DFT results

## MnPSe4 [C2/m]
BEEF-vdW results
remark: doubtful: it includes the strain energy of another functional's geometry
formation energy: -0.22 eV/atom

## LuPt3Ge [P4mm]
r2SCAN-L results
formation energy: -0.87 eV/atom

## Ca2FeRu3Si2P2 [Ima2]
PET-OMat-S (machine-learned potential) results
formation energy: -0.79 eV/atom

## Mo3WTi2C6 [P-3m1]
optB86b-vdW results
remark: doubtful: it includes the strain energy of another functional's geometry
formation energy: -0.32 eV/atom

## Fe2InGa3Se8 [C2], FM spin arrangement
rev-vdW-DF2 results
remark: doubtful: it includes the strain energy of another functional's geometry
formation energy: -0.39 eV/atom

## Cu3AgZn2Si2Se8 [C2]
MS-PBEl results
remark: doubtful: it includes the strain energy of another functional's geometry
formation energy: -0.31 eV/atom

## Ni2AgAl5 [P2]
r²SCAN results
formation energy: -0.21 eV/atom

## Ba2CaTaS6 [C2/m]
SevenNet-0 (machine-learned potential) results
formation energy: -1.59 eV/atom

## CaTiSeO6 [P-31m]
r²SCAN results
formation energy: -1.99 eV/atom

## LiP2VS6 [P2/c]
MACE-MPA-0 (machine-learned potential) results
remark: not the ground state; doubtful: it includes the strain energy of another functional's geometry
formation energy: -0.57 eV/atom

## Zr2BiN [P63/mmc]
LDA results
remark: doubtful: it includes the strain energy of another functional's geometry
formation energy: -1.25 eV/atom

## Cs3RbSe2 [P-4m2]
SCAN+rVV10 results
formation energy: -1.26 eV/atom

## Cd2GaBiO6 [R3]
r²SCAN results
formation energy: -1.36 eV/atom

## ZrPd3Ge2Si2 [Pm]
MACE-MPA-0 (machine-learned potential) results
remark: doubtful: it relaxed to a cell whose proportions differ from the given one's by over 8%
formation energy: -0.44 eV/atom

## Ca2Ag2Ni7Au [Pm]
r2SCAN+rVV10 results
formation energy: -0.05 eV/atom

## Zn3PbTe4 [Pm-3m]
TM results
formation energy: -0.10 eV/atom